First-principles data

According to Stillinger-Weber (force field), zinc-blende cadmium selenide (ε_biax = +2.4% in the (001) plane) has a strain-induced change in total energy of 8.873 meV atom⁻¹ and an avg. in-plane stress (+ = tension) of 2.079 GPa.
According to PBEsol, cubic perovskite CsCdF3 (Pm-3m) (+2% biaxial strain in the (001) plane, other dimensions held) has a strain-induced change in total energy of 5.999 meV atom⁻¹ and an avg. in-plane stress (+ = tension) of 2.612 GPa.
According to PET-OMAD-S (machine-learned potential), lutetium (P63/mmc) (+2% uniaxial strain parallel to [0001]) has a strain-induced change in total energy of 2.956 meV atom⁻¹ and a σ_uniaxial (tensile > 0) of 1.754 GPa.
According to r2SCAN, α-magnesium antimonide (ε = +2% along [11-20], all other strain components zero) has a strain-induced change in total energy of 2.542 meV atom⁻¹ and a σ_uniaxial (tensile > 0) of 1.540 GPa.
According to vdW-DF-cx, boron nitride (Fmm2) (ε_biax = -0.5% in the (010) plane) has a strain-induced change in total energy of 1.581 meV atom⁻¹ and an avg. in-plane stress (+ = tension) of -5.910 GPa.
At the PBE+D3(BJ) level, zinc silicon nitride (P3m1) (ε_biax = +2% in the (10-10) plane) shows a strain-induced change in total energy of 9.335 meV atom⁻¹ and an avg. in-plane stress (+ = tension) of 6.814 GPa.
According to MACE-MPA-0 (machine-learned potential), Zn2SSe (P3m1) (-1% biaxial strain in the (0001) plane) has a strain-induced change in total energy of 1.837 meV atom⁻¹ and an avg. in-plane stress (+ = tension) of -1.359 GPa.
According to PET-OMAD-S (machine-learned potential), MgGeN2 (P3m1) (+1.5% biaxial strain in the (0001) plane) has a strain-induced change in total energy of 4.930 meV atom⁻¹ and an avg. in-plane stress (+ = tension) of 4.229 GPa.
According to PBE+SOC, cubic aluminum antimonide (+1.5% biaxial strain parallel to (001), zero out-of-plane strain) has a strain-induced change in total energy of 4.565 meV atom⁻¹ and an avg. in-plane stress (+ = tension) of 1.571 GPa.
At the MACE-MPA-0+D3(BJ) (machine-learned potential) level, Ga2AlN3 (P3m1) (ε_biax = +1% in the (0001) plane) shows a strain-induced change in total energy of 2.831 meV atom⁻¹ and an avg. in-plane stress (+ = tension) of 4.018 GPa.
According to PET-OMat-S (machine-learned potential), BeHgS2 (R3m) (+3.6% uniaxial strain parallel to [0001]) has a strain-induced change in total energy of 9.930 meV atom⁻¹ and a σ_uniaxial (tensile > 0) of 4.465 GPa.
At the BKS (force field) level, alpha-quartz silicon dioxide (ε_biax = +1% in the (0001) plane) shows a strain-induced change in total energy of 0.733 meV atom⁻¹ and an avg. in-plane stress (+ = tension) of 0.907 GPa.
According to MACE-MPA-0 (machine-learned potential), BeZnS2 (P-4m2) (ε = -3.6% along [001], all other strain components zero) has a strain-induced change in total energy of 8.601 meV atom⁻¹ and a σ_uniaxial (tensile > 0) of -4.514 GPa.
At the PET-OMat-S (machine-learned potential) level, AlBN2 (R3m) (ε_biax = +3% in the (0001) plane) shows a strain-induced change in total energy of 24.62 meV atom⁻¹ and an avg. in-plane stress (+ = tension) of 15.05 GPa.
According to PBEsol, antifluorite potassium telluride (ε = +2% along [001], all other strain components zero) has a strain-induced change in total energy of 0.675 meV atom⁻¹ and a σ_uniaxial (tensile > 0) of 0.480 GPa.
At the r2SCAN level, aluminium hydride (R-3c) (ε_biax = +2% in the (10-10) plane) shows a strain-induced change in total energy of 2.376 meV atom⁻¹ and an avg. in-plane stress (+ = tension) of 2.392 GPa.
According to r2SCAN, Mg2Si (Fm-3m) (-2.25% uniaxial strain along [110], other dimensions held) has a strain-induced change in total energy of 4.449 meV atom⁻¹ and a σ_uniaxial (tensile > 0) of -3.057 GPa.
According to PBEsol, antiperovskite Sr3NSb (Pm-3m) (+2.4% biaxial strain in the (111) plane, other dimensions held) has a strain-induced change in total energy of 11.38 meV atom⁻¹ and an avg. in-plane stress (+ = tension) of 2.730 GPa.
According to Tersoff (force field), Ge3Si (P-4m2) (+3% biaxial strain parallel to (001), zero out-of-plane strain) has a strain-induced change in total energy of 22.02 meV atom⁻¹ and an avg. in-plane stress (+ = tension) of 5.026 GPa.
At the PET-OMAD-S (machine-learned potential) level, Ti2Ag (I4/mmm) (ε_biax = -1.5% in the (001) plane) shows a strain-induced change in total energy of 1.684 meV atom⁻¹ and an avg. in-plane stress (+ = tension) of -1.271 GPa.
At the PET-MAD-S 1.6 (machine-learned potential) level, body-centered cubic metallic lithium (ε_biax = -4.5% in the (001) plane) shows a strain-induced change in total energy of -0.248 meV atom⁻¹ and an avg. in-plane stress (+ = tension) of 0.235 GPa.
At the MACE-MPA-0 (machine-learned potential) level, LaAl2Ge2 (P-3m1) (+2% uniaxial strain along [0001], other dimensions held) shows a strain-induced change in total energy of 2.549 meV atom⁻¹ and a σ_uniaxial (tensile > 0) of 1.707 GPa.
At the PBE+D3(BJ) level, SiSn (P-6m2) (-2.4% biaxial strain parallel to (0001), zero out-of-plane strain) shows a strain-induced change in total energy of 15.58 meV atom⁻¹ and an avg. in-plane stress (+ = tension) of -4.027 GPa.
At the MACE-MPA-0 (machine-learned potential) level, cubic cadmium(II) sulfide (F-43m) (+2% biaxial strain parallel to (111), zero out-of-plane strain) shows a strain-induced change in total energy of 7.440 meV atom⁻¹ and an avg. in-plane stress (+ = tension) of 2.171 GPa.